CrTlS2 in R-3m was studied in r2SCANh, where its computed band gap equals 0.43 eV.